DFT results

- CuPt-ordered GaP0.5As0.5 [#160], (11-20) surface plane, film thickness 6.0 Å: WC+SOC electron affinity (EA) 4.87 eV
- Ag1 Cu5 Sn2 [#38], gold substituting for copper (Au_Cu) (site 1 of 3), Au doping level: 5%: DFT (PBEsol) unit-cell edge length a 4.334 Å, unit-cell parameter b 5.656 Å, c 9.696 Å, avg. dopant–NN distance (12 neighbors) 2.807 Å, relative variation of the volume per atom 1.548 %